First-principles data

Compound & Space group & System & measured & Method & Remark & Result \\
\hline
intermetallic Sc2Mn2Fe15 & R-3m & - & - & r2SCAN & - & shear modulus 65 GPa; Young's modulus 168 GPa \\
AgTa2F12 & P-1 & - & - & r2SCAN+rVV10 & the magnetic order is undecided & magnetic moment 0.1 μB/atom \\
TaNb2B6 (tantalum niobium boride) & P6/mmm & (11-26)-oriented surface & - & r2SCAN & - & work function 4.3 eV \\
SrCu3Mn4O12 (strontium copper manganese oxide) & Im-3 & transition: Curie & - & r2SCAN+U fit to orders & - & mean-field Curie temperature by the fit to orders 227 K; Curie-Weiss temperature by the fit to orders -162 K; magnon bandwidth by the fit to orders 157 meV; spin-wave stiffness by the fit to orders 139 meV Å² \\
intermetallic Ag2Au3 & P4/m & - & - & PBEsol & - & bulk modulus 152 GPa \\
intermetallic DyV2Ga4 & I4/mmm & - & - & r2SCAN & 4f moments left out & magnetic moment 0.0 μB/atom \\
B-tantalum pentoxide & - & (11-1)-oriented surface & - & r2SCAN & - & surface energy 1.1 J/m2 \\
lithium vanadium fluorophosphate & P-1 & - & - & HSE06+D3 & the magnetic order is undecided & largest atomic moment 1.55 μB; magnetisation 0.27 T; lead of parallel spins over the best other order 0.0 meV per magnetic atom \\
ScMg2Al & F-43m & - & - & r2SCAN & - & magnetic moment 0.0 μB/atom \\
Li2(BF4)F & I41/amd & - & - & r2SCAN+rVV10 & - & shear modulus 32 GPa; Young's modulus 80 GPa \\
intermetallic K2Ga3 & I4/mmm & - & - & r2SCAN & - & volume 27 Å³/atom \\
intermetallic YCoNi & Imma & (011)-oriented surface & - & r2SCAN & - & surface energy 1.5 J/m2 \\
Ba1 F2 Mo1 O5 Te1 & P2_1/c & - & - & r2SCAN & - & bulk modulus 40 GPa \\
Mn2B3 (manganese boride) & Cmcm & (131)-oriented surface & - & r2SCAN & - & surface energy 1.9 J/m2 \\
Ag6MgF12 (silver magnesium fluoride) & R-3 & - & - & r2SCAN & - & volume 14 Å³/atom \\
Cu2GaS3 & Cc & - & - & r2SCAN & - & magnetic moment 0.0 μB/atom \\
As7 Ge4 In1 Rb2 & Cm & - & - & HSE06 & - & theoretical least direct gap 0.09 eV \\
CdZnMnTe3 (cadmium zinc manganese telluride) & Imm2 & (100)-oriented surface & - & r2SCAN & - & surface energy 0.3 J/m2 \\
intermetallic Y2MnRu3 & P6_3/mmc & (10-10)-oriented surface & - & r2SCAN & - & surface energy 1.8 J/m2 \\
zincblende beryllium sulfide & F-43m & - & formation enthalpy -233.9 kJ/mol (298 K) & r2SCAN & - & formation energy -1.2 eV/atom \\
intermetallic Y3Zn2Ga9 & Immm & - & - & r2SCAN & - & volume 18 Å³/atom \\
Sr2SiS4 & P21/m & (010) surface & - & r2SCAN & - & surface energy 0.4 J/m2 \\
iodic acid & P2_12_12_1 & - & density 4.63 g/cm³ (α) & r2SCAN & - & density 4.63 g/cm³; energy above competing phases 0 meV/atom; cohesive energy 2.89 eV/atom \\
Ag2 S4 Si1 Sr1 & I222 & - & - & r2SCAN+rVV10 & - & magnetic moment 0.0 μB/atom \\